At the DFT (r2SCAN) level, ZnNaSb(1 0 0) surface (Pnma) (remark: may be polar) shows a specific surface energy of 0.62 J m-2.
At the r2SCAN+rVV10 level, Bi3Sm(1 0 0) surface (Pm-3m) shows a specific surface energy of 0.55 J m-2.
According to DFT (r2SCAN), Ga3Mg5(2 1 1) surface (I4/mcm) has a specific surface energy of 0.73 J m-2.
At the DFT (r2SCAN) level, YAg2Zn2As3O12(1 0 1) surface (I41/acd) (remark: may be polar) shows a specific surface energy of 1.01 J m-2.